Computed values

DFT-HSE06 gives Al on Zr's site next to Ta on Zr's site in monoclinic ZrO2 [P21/c] (charge -1, spin 1/2, about C1 symmetry, nucleus: O with 3 Zr at 2.14 to 2.26 Å and 1 Ta at 2.21 Å, 2.21 Å from the atom with the most spin) a principal ¹⁷O hyperfine value (smallest in size) of -1.34 MHz, a principal ¹⁷O hyperfine value (middle in size) of 4.65 MHz, a principal ¹⁷O hyperfine value (largest in size) of 6.55 MHz and a core-polarization part of the isotropic ¹⁷O hyperfine coupling of 0.10 MHz.

DFT-HSE06 predicts that the F_O–Cl_O pair in corundum (aluminum oxide) (charge -1, spin 1/2, about C1 symmetry, nucleus: O with 3 Al at 1.76 to 1.85 Å, 2.6 Å from the atom with the most spin) (remark: this charge is never the stable one) has a principal ¹⁷O hyperfine value (smallest in size) of -53.7 MHz, a principal ¹⁷O hyperfine value (middle in size) of -53.8 MHz, a principal ¹⁷O hyperfine value (largest in size) of -73.3 MHz and a core-polarization part of the isotropic ¹⁷O hyperfine coupling of 4.32 MHz.

DFT-HSE06 gives Sc on Ti's site in anatase TiO2 [I41/amd] (charge 0, spin 1/2, about C2v symmetry, nucleus: O with 3 Ti at 1.92 to 2.00 Å, 2.69 Å from the atom with the most spin, mean of 4 alike) (remark: a lower, rearranged state exists) a principal ¹⁷O hyperfine value (smallest in size) of -2.54 MHz, a principal ¹⁷O hyperfine value (middle in size) of -2.68 MHz, a principal ¹⁷O hyperfine value (largest in size) of -22.9 MHz and a core-polarization part of the isotropic ¹⁷O hyperfine coupling of 5.60 MHz.

DFT-HSE06 predicts that Al on Ge's site next to Ga on Ge's site in rutile GeO2 [P42/mnm] (charge 0, spin 1, about Cs symmetry, nucleus: O with 2 Ge at 1.85 to 1.89 Å and 1 Al at 1.89 Å, 2.68 Å from the atom with the most spin, mean of 2 alike) has a principal ¹⁷O hyperfine value (smallest in size) of -0.28 MHz, a principal ¹⁷O hyperfine value (middle in size) of 1.70 MHz, a principal ¹⁷O hyperfine value (largest in size) of -6.95 MHz and a core-polarization part of the isotropic ¹⁷O hyperfine coupling of 2.66 MHz.

DFT-HSE06 gives Sn on Hf's site next to interstitial O in monoclinic HfO2 [P21/c] (charge -1, spin 1/2, about C1 symmetry, nucleus: O with 3 Hf at 2.04 to 2.14 Å, 2.5 Å from the atom with the most spin) (remark: this charge is never the stable one) a principal ¹⁷O hyperfine value (smallest in size) of -2.52 MHz, a principal ¹⁷O hyperfine value (middle in size) of -2.60 MHz, a principal ¹⁷O hyperfine value (largest in size) of -21.3 MHz and a core-polarization part of the isotropic ¹⁷O hyperfine coupling of 4.97 MHz.

DFT-HSE06 gives the Va_O–Ag_Zn pair in zinc(II) oxide (charge +2, spin 1/2, about Cs symmetry, nucleus: O with 3 Zn at 1.94 to 2.00 Å and 1 Ag at 2.04 Å, 2.04 Å from the atom with the most spin, mean of 2 alike) a principal ¹⁷O hyperfine value (smallest in size) of 4.20 MHz, a principal ¹⁷O hyperfine value (middle in size) of 4.77 MHz, a principal ¹⁷O hyperfine value (largest in size) of -64.2 MHz and a core-polarization part of the isotropic ¹⁷O hyperfine coupling of 19.5 MHz.

DFT-HSE06 predicts that Hf on Y's site next to interstitial O in cubic Y2O3 [Ia-3] (charge 0, spin 1/2, on the Y site with 6 O at a mean 2.28 Å, about C1 symmetry, nucleus: O with 1 O at 2.16 Å, 1 Hf at 2.18 Å and 3 Y at 2.27 to 2.49 Å, 2.16 Å from the atom with the most spin) (remark: this charge is never the stable one) has a principal ¹⁷O hyperfine value (smallest in size) of -14.8 MHz, a principal ¹⁷O hyperfine value (middle in size) of -15.6 MHz, a principal ¹⁷O hyperfine value (largest in size) of -184 MHz and a core-polarization part of the isotropic ¹⁷O hyperfine coupling of 48.3 MHz.

DFT-HSE06 gives Ga on Hf's site next to Ta on Hf's site in HfZrO4 [Pc] (polar orthorhombic phase, Hf and Zr in alternate (001) planes, charge -1, spin 1/2, about C1 symmetry, nucleus: O with 1 Ta at 2.11 Å, 2 Zr at 2.13 to 2.26 Å and 1 Hf at 2.27 Å, 2.11 Å from the atom with the most spin) a principal ¹⁷O hyperfine value (smallest in size) of 4.48 MHz, a principal ¹⁷O hyperfine value (middle in size) of 5.43 MHz, a principal ¹⁷O hyperfine value (largest in size) of -5.50 MHz and a core-polarization part of the isotropic ¹⁷O hyperfine coupling of 1.20 MHz.

DFT-HSE06 gives the Cl_O–Ca_Ga pair in monoclinic gallium(III) oxide (charge +2, spin 1, on the Ga site with 4 O at a mean 1.84 Å and the O site with 3 Ga at a mean 1.91 Å, about C1 symmetry, nucleus: O with 2 Ga at 1.89 to 2.00 Å and 1 Ca at 2.18 Å, with the most spin) a principal ¹⁷O hyperfine value (smallest in size) of 35.4 MHz, a principal ¹⁷O hyperfine value (middle in size) of 36.6 MHz, a principal ¹⁷O hyperfine value (largest in size) of -152 MHz and a core-polarization part of the isotropic ¹⁷O hyperfine coupling of 53.2 MHz.